Formula	Symmetry	System	Functional	Remark	Result
BaLa5Sb6	C2/m	-	MACE-MPA-0 (machine-learned potential)	-	cell volume per atom 36.8 A^3/atom
Bi2KSbO6	No. 146	neutral Vac_{Bi} (site 1 of 2), supercell of 40 atoms	HSE06	-	calculated largest spacing between adjacent energy levels near the Fermi level 1.803 eV; calculated energy separation between the highest filled and lowest empty states 0.000 eV
BaCa4Te2Se3	Cm	-	PET-OMAD-S (machine-learned potential)	-	incompressibility 41 GPa
Ba-Sr-Ni-Zn compound BaSrNi4Zn6	No. 38	-	PBEsol	-	near-Fermi-level density of states (DOS, window half-width ≈ 0.4 eV) 0.563 states/eV per atom; SrNi2Zn3–BaNi2Zn3 mixing energy (Cmcm endmembers as reference) 4.726 meV atom⁻¹
Fe-Co-Pt compound FeCo2Pt	No. 99	(110) slab, film thickness 7.4 Å	HSE06	-	near-Fermi-level density of states (DOS, window half-width ≈ 0.2 eV) 0.237 states/eV per atom; spin polarization near the Fermi level -25.41 %; largest on-site spin moment 3.366 μB
scandium indium nitride (Sc5In3N8)	No. 47	neutral Vac_{Sc} (site 2 of 2), supercell size: 32 atoms, reference: pure elements	r²SCAN	-	defect formation enthalpy ΔHf 9.79 eV
SrPd3CuAg	P63/mmc	-	MACE-MPA-0 (machine-learned potential)	-	cell volume per atom 19.3 A^3/atom
indium aluminum arsenide (InAl3As4)	No. 156	Si_{In}, site fraction 1/4	PBEsol+D3	-	calculated largest spacing between adjacent energy levels near the Fermi level 0.801 eV; calculated energy separation between the highest filled and lowest empty states 0.000 eV
zirconium lead arsenide (Zr5Pb3As)	No. 193	neutral Vac_{Pb}, supercell size: 36 atoms, reference: pure elements	PBEsol	-	defect formation enthalpy ΔHf 3.50 eV
LaCo2BP	I4mm	neutral Co vacancy, 25-atom cell	r²SCAN+rVV10	-	near-Fermi-level density of states (DOS, window half-width ≈ 0.4 eV) 0.540 states/eV per atom
Ba2SrCaBi2	P-4m2	-	PBEsol	-	incompressibility 25 GPa
Ca4OCl6	P63mc	N substituting for O, 1 in 4	r²SCAN	-	total spin moment per cell 1 μB
ZrPt5Zn4	P4/mmm	(110) surface, 8.2 Å film	r²SCAN	-	near-Fermi-level density of states (DOS, window half-width ≈ 0.2 eV) 0.447 states/eV per atom
IrPt3Ni3	R-3	-	LDA	-	magnetic moment per atom 0.27 μ_B/atom
Ni4ZnAl3	P4/mmm	Cd substituting for Al (site 1 of 2), 1 in 12	PBEsol	-	near-Fermi-level density of states (DOS, window half-width ≈ 0.4 eV) 0.497 states/eV per atom
Au-Sn-Bi compound Au3Sn2Bi2	No. 12	-	r²SCAN+SOC	-	near-Fermi-level density of states (DOS, window half-width ≈ 0.2 eV) 0.321 states/eV per atom
niobium aluminum carbide (Nb4AlC2)	No. 63	Sn_{Al}, site fraction 1/4	r²SCAN	-	lattice parameter a 3.305 Å; b lattice parameter 10.65 Å; c 11.35 Å; average distance from the dopant site to its 6 nearest neighbors 2.743 Å; volume change per atom 1.593 %
Ir-Co compound IrCo3	No. 187	-	MACE-MPA-0 (machine-learned potential)	-	cell volume per atom 12.1 A^3/atom
PVS4	C2/m	sheet, 1 layer	HSE06+D3(BJ)	-	magnetic moment per atom 0.33 μ_B/atom
ZrScAl6	Fm-3m	-	rVV10	doubtful: it includes the strain energy of another functional's geometry	E_form -0.46 eV atom⁻¹
CuCoCl3I	P1	-	PBEsol	-	c 6.244 Å; mass density 3.642 g cm⁻³; average nearest-neighbour interatomic distance 2.242 Å; avg. distance from I to its 2 NNs 2.514 Å
SrCoIrGe2	F222	-	PBEsol	-	cell volume per atom 17.9 A^3/atom
Na5HCl4	No. 139	-	PBEsol	-	incompressibility 25 GPa
La2Ir2Ni	Immm	(100) surface, 6.4 Å film	PBEsol	-	γ_surf 1.45 J/m²
Ru-Co-Ni-Al compound Ru2CoNiAl4	No. 139	(100) slab, film thickness 10.4 Å	PBEsol	-	work function Φ 4.87 eV
calcium peroxide	No. 15	Na_{Ca}, site fraction 1/18	LDA	-	total spin moment per cell 0.902 μB; largest on-site spin moment 0.103 μB
iron nickel telluride (Fe2NiTe2)	No. 72	-	LDA	-	magnetic moment per atom 1.10 μ_B/atom
Ti-Ni compound Ti2Ni	No. 227	-	rev-vdW-DF2	-	near-Fermi-level density of states (DOS, window half-width ≈ 0.4 eV) 1.514 states/eV per atom
lanthanum copper oxide (LaCu3O4)	No. 223	Ag_{Cu}, site fraction 1/12	PBEsol	-	near-Fermi-level density of states (DOS, window half-width ≈ 0.4 eV) 0.381 states/eV per atom
Ba-Ir-Rh-In compound BaIrRh2In4	No. 166	-	r²SCAN	-	calculated energy gap 0.00 eV
Hf-Co-Au compound Hf3Co2Au3	No. 189	(10-10) slab, film thickness 18.0 Å	HSE12s	-	calculated energy gap 0.00 eV
PtTaS2Se2	No. 8	ultrathin sheet, 2 ML	rVV10	doubtful	work function Φ 4.94 eV